Simulation summary

PBE+D3 predicts that AlGaIn2S6 (space group R3) has a reciprocal of the direction-averaged inverse hole effective mass of 0.647 m_e.

WC predicts that half-Heusler TaFeSb (space group F-43m) (-1% biaxial strain in the (001) plane) has a reciprocal of the direction-averaged inverse hole effective mass of 0.952 m_e, an E_strained − E_unstrained of 4.520 meV/atom and a mean biaxial stress (tension positive) of -4.074 GPa.